Formula & Space group & Case & Theory & Remark & Result \\
\hline
Cu (copper) & Fm-3m & pair of substitutional In and Rh atoms on the Cu sublattice, supercell size: 108 sites & r²SCAN & this method missed its lab check on indium's pairs in Cu and Ag & maximum binding energy among the configurations examined (attraction positive) 0.138 eV \\
one Ga atom on free-standing monolayer 1T-PtS2 with one S vacancy in the upper face & - & - & RPBE on r2SCAN+rVV10 geometries & the same calculation in r2SCAN+rVV10 missed its lab check; may not be converged; a lower state that displaces an atom of the sheet isn't counted & binding energy at the most stable site, relative to the free atom (positive = bound) 1.94 eV; energy of the most strongly bound site measured from the adatom state on the pristine sheet -0.68 eV \\